{"compound": "TiRuCN", "space_group": "I-4m2", "method": "PET-MAD-S 1.6 (machine-learned potential)", "V/N [A^3/atom]": 9.8}
{"compound": "KTlCu4Nb2S8", "space_group": "Pm", "method": "r²SCAN", "mean electronic dielectric constant ε∞": 5.671, "directionally averaged long-wavelength refractive index": 2.381}
{"compound": "Ca4Nb2O9", "space_group": "P63/m", "method": "HSE06", "computed band gap Eg [eV]": 5.61}
{"compound": "InHOSe", "space_group": "P21/m", "method": "r²SCAN", "remark": "without LO-TO splitting", "top zone-centre optical mode [cm⁻¹]": 3526}
{"compound": "AgSO4", "space_group": "P-1", "system": "-3% biaxial strain in the (010) plane", "method": "TM", "DOS near EF (about ±0.4 eV) [states/eV per atom]": 0.323}
{"compound": "YSi2", "space_group": "P6/mmm", "system": "+1.6% axial strain in the [0001] direction", "method": "PET-MAD-S 1.6 (machine-learned potential)", "lowest q = 0 optical phonon frequency ν_opt (minus sign if imaginary) [cm⁻¹]": 138.7}
{"compound": "Ba5Bi2OSe", "space_group": "P4/mmm", "method": "GGA-PBEsol", "lowest q = 0 optical phonon frequency ν_opt (minus sign if imaginary) [cm⁻¹]": -86.70}
{"compound": "Pd7Cd", "space_group": "Fm-3m", "system": "+2.4% uniaxial strain along [110]", "method": "GFN1-xTB (tight binding)", "energy relative to the unstrained structure [meV atom⁻¹]": 1.109, "axial stress under uniaxial loading (tensile positive) [GPa]": 1.022}
{"compound": "Zr2Te", "space_group": "P63/mmc", "system": "in the Zr2Se lattice", "method": "r²SCAN", "remark": "without LO-TO splitting", "top zone-centre optical mode [cm⁻¹]": 286}
{"compound": "Cs2K2Mg4SbAs3", "space_group": "I4mm", "system": "+0.75% (001) biaxial strain", "method": "r²SCAN", "V/N [A^3/atom]": 31.2}
{"compound": "SnV2O6", "space_group": "C2/c", "method": "r²SCAN", "hole conductivity effective mass (directional harmonic mean) [m_0]": 0.411}
{"compound": "HfSnSe4", "space_group": "Cmmm", "method": "GGA-PBEsol", "V/N [A^3/atom]": 26.3}
{"compound": "Cs2ZnF5", "space_group": "P4/mmm", "system": "-1% (001) biaxial strain", "method": "HSE06", "remark": "without LO-TO splitting", "top zone-centre optical mode [cm⁻¹]": 475}
{"compound": "Ta2Pb", "space_group": "I4/mmm", "system": "-2.4% (110) biaxial strain", "method": "GGA-PBEsol", "DOS near EF (about ±0.2 eV) [states/eV per atom]": 0.405, "mean magnitude of the group velocity on the Fermi surface [10⁵ m/s]": 5.175, "energy relative to the unstrained structure [meV atom⁻¹]": 24.25, "half-trace of the in-plane stress tensor (compression negative) [GPa]": -8.871}
{"compound": "SnSi5C6", "space_group": "Pmm2", "method": "TASK", "hole conductivity effective mass (directional harmonic mean) [m_0]": 0.570}
{"compound": "LuRhPtAu", "space_group": "Pmmm", "method": "HSE06", "computed band gap Eg [eV]": 0.00}
{"compound": "Fr2PbCl4", "space_group": "I4/mmm", "method": "rMS-RPBEl", "hole conductivity effective mass (directional harmonic mean) [m_0]": 0.450}
{"compound": "YHBrI", "space_group": "P63mc", "method": "PET-OMAD-S+D3(BJ) (machine-learned potential)", "lowest q = 0 optical phonon frequency ν_opt (minus sign if imaginary) [cm⁻¹]": 20.04}
{"compound": "BaReF6", "space_group": "R-3", "method": "GGA-PBEsol", "V/N [A^3/atom]": 22.7}
{"compound": "Ca8N2P2TeSe", "space_group": "Amm2", "method": "r2SCAN+SOC", "remark": "doubtful: it includes the strain energy of another functional's geometry", "formation enthalpy [eV atom⁻¹]": -1.47}
{"compound": "BiCuSeO", "space_group": "P4/nmm", "system": "at 12 GPa", "method": "M05-2X", "computed band gap Eg [eV]": 4.43, "lab value": "BiCuSeO (ZrSiCuAs type, P4/nmm) at ambient pressure: band gap 0.82 eV"}
{"compound": "HfSiGe2O8", "space_group": "Pmmm", "method": "r²SCAN", "V/N [A^3/atom]": 9.9}
{"compound": "LaAg2Al3", "space_group": "P6/mmm", "method": "r²SCAN", "calculated density [g/cm3]": 6.076, "nearest-neighbor distance averaged over all atoms [Å]": 2.809, "cell length a [Å]": 5.596, "lattice constant c [Å]": 4.390, "⟨dNN⟩ (Ag site, 6-fold coordination) [Å]": 2.725}
{"compound": "Al2B3N4P", "space_group": "Imm2", "method": "HSE06", "computed minimum vertical band gap [eV]": 2.071}